At the AMSET without the carriers' screening of phonons (r²SCAN's bands fitted to HSE06's, with spin-orbit coupling) level, tungsten telluride (WTe2) (space group P6_3/mmc) (temperature: 600, bands: hse06, carriers: holes, doping: 19) shows a mobility of holes at 600 K by AMSET of 165 cm²/(V s), a mobility of holes at 600 K by AMSET along the second-best axis of 194 cm²/(V s), a share of polar phonons in the pure crystal's scattering of holes at 600 K of 81 %, a rate at which polar phonons scatter holes in the pure crystal at 600 K of 12.4 per ps, a mobility with 10¹⁹ holes per cm³ at 600 K by AMSET of 82 cm²/(V s) and a conductivity with 10¹⁹ holes per cm³ at 600 K by AMSET of 131 S/cm.

At the AMSET without the carriers' screening of phonons (r²SCAN's bands fitted to HSE06's, with spin-orbit coupling) level, Tl3GeTe3 (space group R-3) (temperature: 600, bands: hse06, carriers: holes, doping: 19) shows a mobility of holes at 600 K by AMSET of 8 cm²/(V s), a mobility of holes at 600 K by AMSET along the second-best axis of 6 cm²/(V s), a share of polar phonons in the pure crystal's scattering of holes at 600 K of 91 %, a rate at which polar phonons scatter holes in the pure crystal at 600 K of 196.7 per ps, a mobility with 10¹⁹ holes per cm³ at 600 K by AMSET of 8 cm²/(V s) and a conductivity with 10¹⁹ holes per cm³ at 600 K by AMSET of 12 S/cm.

According to AMSET without the carriers' screening of phonons (r²SCAN's bands fitted to HSE06's, with spin-orbit coupling), Cu2ZnIn2S5 (space group Cm) has a mobility of holes at 600 K by AMSET of 14 cm²/(V s), a peak power factor with holes at 600 K by AMSET of 6.7 μW/(cm K²), a Seebeck coefficient with 10¹⁹ holes per cm³ at 600 K by AMSET of 392 μV/K, a peak figure of merit with holes at 600 K for an assumed lattice of 0.34, a mobility of holes at 600 K by AMSET along the second-best axis of 8 cm²/(V s) and a rate at which polar phonons scatter holes in the pure crystal at 600 K of 135.4 per ps.

According to AMSET without the carriers' screening of phonons (r²SCAN's bands fitted to HSE06's, with spin-orbit coupling), Ba4BiNSe (space group I4mm) (temperature: 600, bands: hse06, carriers: holes, doping: 19) has a mobility of holes at 600 K by AMSET of 11 cm²/(V s), a mobility of holes at 600 K by AMSET along the second-best axis of 16 cm²/(V s), a share of polar phonons in the pure crystal's scattering of holes at 600 K of 97 %, a rate at which polar phonons scatter holes in the pure crystal at 600 K of 314.3 per ps, a mobility with 10¹⁹ holes per cm³ at 600 K by AMSET of 11 cm²/(V s) and a conductivity with 10¹⁹ holes per cm³ at 600 K by AMSET of 17 S/cm.

According to AMSET without the carriers' screening of phonons (r²SCAN's bands fitted to HSE06's, with spin-orbit coupling), Ba4As2Se (space group I-42d) (temperature: 600, bands: hse06, carriers: holes, doping: 19) has a mobility of holes at 600 K by AMSET of 4 cm²/(V s), a mobility of holes at 600 K by AMSET along the second-best axis of 4 cm²/(V s), a share of polar phonons in the pure crystal's scattering of holes at 600 K of 99 %, a rate at which polar phonons scatter holes in the pure crystal at 600 K of 359.0 per ps, a mobility with 10¹⁹ holes per cm³ at 600 K by AMSET of 4 cm²/(V s) and a conductivity with 10¹⁹ holes per cm³ at 600 K by AMSET of 6 S/cm.

At the AMSET without the carriers' screening of phonons (r²SCAN's bands fitted to HSE06's, with spin-orbit coupling) level, AuAlTe2 (space group I-42d) (temperature: 600, bands: hse06, carriers: holes, doping: 19) shows a mobility of holes at 600 K by AMSET of 34 cm²/(V s), a mobility of holes at 600 K by AMSET along the second-best axis of 29 cm²/(V s), a share of polar phonons in the pure crystal's scattering of holes at 600 K of 97 %, a rate at which polar phonons scatter holes in the pure crystal at 600 K of 100.8 per ps, a mobility with 10¹⁹ holes per cm³ at 600 K by AMSET of 29 cm²/(V s) and a conductivity with 10¹⁹ holes per cm³ at 600 K by AMSET of 46 S/cm.

According to AMSET without the carriers' screening of phonons (r²SCAN's bands fitted to HSE06's, with spin-orbit coupling), tin hexaselenohypodiphosphate (Sn2P2Se6) (space group R-3) (temperature: 600, bands: hse06, carriers: holes, doping: 19) has a mobility of holes at 600 K by AMSET of 8 cm²/(V s), a mobility of holes at 600 K by AMSET along the second-best axis of 11 cm²/(V s), a share of polar phonons in the pure crystal's scattering of holes at 600 K of 89 %, a rate at which polar phonons scatter holes in the pure crystal at 600 K of 290.4 per ps, a mobility with 10¹⁹ holes per cm³ at 600 K by AMSET of 7 cm²/(V s) and a conductivity with 10¹⁹ holes per cm³ at 600 K by AMSET of 12 S/cm.

According to AMSET without the carriers' screening of phonons (r²SCAN's bands fitted to HSE06's, with spin-orbit coupling), CdBr (space group P6_3/mmc) (temperature: 600, bands: hse06, carriers: holes, doping: 19) has a mobility of holes at 600 K by AMSET of 2 cm²/(V s), a mobility of holes at 600 K by AMSET along the second-best axis of 2 cm²/(V s), a share of polar phonons in the pure crystal's scattering of holes at 600 K of 96 %, a rate at which polar phonons scatter holes in the pure crystal at 600 K of 522.0 per ps, a mobility with 10¹⁹ holes per cm³ at 600 K by AMSET of 2 cm²/(V s) and a conductivity with 10¹⁹ holes per cm³ at 600 K by AMSET of 3 S/cm.